Calculated properties

Formula	Space group	Theory	E_mix (ref. Sn₂S₃Se and Ge₂S₃Se, both R-3m) [meV per atom]
SnGeS₃Se	C2/m	PBE	9.083